Computed values

* H2PO4⁻-induced Si–O bond scission in Si(CH3)2(OH)–OSi(OH)3 (low-k OSG cluster model) in aqueous solution, 1 M etchant, 3 more waters treated explicitly, associative channel: ωB97M-V/C-PCM//B3LYP-D4 (remark: this method missed its lab check) Gibbs energy of the reactant complex relative to the separated reactants (25 °C) -19.1 kJ/mol, Gibbs energy of the first intermediate relative to the separated reactants (adduct, 25 °C) 82.5 kJ/mol, Gibbs energy of the second transition state relative to the separated reactants (H transfer, 25 °C) 97.4 kJ/mol, Gibbs energy of the second intermediate relative to the separated reactants (adduct, 25 °C) 64.4 kJ/mol, Gibbs energy of the third transition state relative to the separated reactants (Si-O breaks and 2 H transfers, 25 °C) 86.0 kJ/mol, Gibbs energy of the product complex relative to the separated reactants (25 °C) -7.1 kJ/mol
* the aqueous cleavage of the Si-H bond of Si(SiH3)3-H (a cluster model of silicon) by HF, 2 further explicit waters, etchant at 1 mol/L, associative path: LC-ωPBE-D3(BJ)/SMD//B3LYP-D4 (remark: this method missed its lab check) Gibbs energy of the reactant complex relative to the separated reactants (25 °C) 29.8 kJ/mol, Gibbs energy of the intermediate relative to the separated reactants (adduct, 25 °C) 124.0 kJ/mol, Gibbs energy of the second transition state relative to the separated reactants (Si-H breaks and 2 H transfers, 25 °C) 141.6 kJ/mol, Gibbs energy of the product complex relative to the separated reactants (25 °C) -16.6 kJ/mol
* neutral hydrolysis of the Si-O bond of Si(CH2CH2CF3)(OH)2-OSiH3 in water (cluster model of a low-k film or silane monolayer), 3 additional explicit water molecules, pure water, associative mechanism: ωB97M-V/C-PCM//B3LYP-D4 (remark: this method missed its lab check) Gibbs energy of the reactant complex relative to the separated reactants (25 °C) 13.7 kJ/mol, Gibbs energy of the intermediate relative to the separated reactants (adduct, 25 °C) 109.3 kJ/mol, Gibbs energy of the product complex relative to the separated reactants (25 °C) 28.6 kJ/mol
* Si–Ge bond cleavage in SiH2(GeH3)-GeH3 (a cluster model of SiGe) by F⁻ in aqueous solution, no additional explicit waters, 1 M etchant, associative pathway: PBE0-D3(BJ)/SMD//B3LYP-D4 (remark: this method missed its lab check; with so few waters the separated reactants lie too high, so the etchant seems too reactive) Gibbs energy of the reactant complex relative to the separated reactants (25 °C) 16.7 kJ/mol, Gibbs energy of the intermediate relative to the separated reactants (adduct, 25 °C) -31.8 kJ/mol, Gibbs energy of the product complex relative to the separated reactants (25 °C) -6.1 kJ/mol
* the aqueous cleavage of the Ti-O bond of Ti(OH)3-OTi(OH)3 (a cluster model of TiO2) by water, 3 further explicit waters, in pure water, hydrolysis: PBE0-D3(BJ)/SMD//B3LYP-D4 (remark: this method missed its lab check; includes the metal's uptake of water; the metal may hold too few waters; forms with a further bridge, which can be much lower, were left out) Gibbs energy of the reactant complex relative to the separated reactants (25 °C) 9.0 kJ/mol, Gibbs energy of the transition state relative to the separated reactants (Ti-O breaks, 25 °C) 49.8 kJ/mol, Gibbs energy of the product complex relative to the separated reactants (25 °C) 35.6 kJ/mol
* gallium silicate model compound SiF3-OGa(OH)2(H2O) undergoing Si–O cleavage by HF2⁻ in aqueous medium, 1 M etchant, 3 more waters treated explicitly, associative channel: LC-ωPBE-D3(BJ)/SMD//B3LYP-D4 (remark: this method missed its lab check; includes the metal's uptake of water; the metal may hold too few waters; forms with a further bridge, which can be much lower, were left out) Gibbs energy of the reactant complex relative to the separated reactants (25 °C) -8.1 kJ/mol, Gibbs energy of the first transition state relative to the separated reactants (Si-F forms and H transfer, 25 °C) 9.3 kJ/mol, Gibbs energy of the first intermediate relative to the separated reactants (adduct, 25 °C) -28.3 kJ/mol, Gibbs energy of the second intermediate relative to the separated reactants (adduct, 25 °C) -24.8 kJ/mol, Gibbs energy of the third transition state relative to the separated reactants (Si-F forms and H transfer, 25 °C) -4.6 kJ/mol, Gibbs energy of the third intermediate relative to the separated reactants (adduct, 25 °C) -57.1 kJ/mol
* aqueous cleavage of the Si-O bond of SiF-O at a corner of the cube Si8O12, whose other corners bear H (a cluster model of SiO2) by water (helped by H3PO4), 1 M etchant, 3 more waters treated explicitly, associative channel: PBE0-D3(BJ)/SMD//B3LYP-D4 (remark: this method missed its lab check) Gibbs energy of the reactant complex relative to the separated reactants (25 °C) 23.3 kJ/mol, Gibbs energy of the first transition state relative to the separated reactants (Si-O forms and H transfer, 25 °C) 71.5 kJ/mol, Gibbs energy of the intermediate relative to the separated reactants (adduct, 25 °C) 68.1 kJ/mol, Gibbs energy of the second transition state relative to the separated reactants (Si-O breaks and 2 H transfers, 25 °C) 69.6 kJ/mol, Gibbs energy of the product complex relative to the separated reactants (25 °C) 17.0 kJ/mol
* aqueous-phase silicon–nitrogen bond hydrolysis assisted by H3PO4 in silicon nitride modeled as the Si(OH)2F-NHSiH3 cluster, 1 M etchant, 3 more waters treated explicitly, associative channel: r2SCAN-D4/SMD//B3LYP-D4 (remark: this method missed its lab check) Gibbs energy of the reactant complex relative to the separated reactants (25 °C) 6.2 kJ/mol